DFT results

* NiPdFe$_{2}$B$_{4}$ (#6): LDA average Pd-site bond length (7 nearest neighbors) 2.216 Å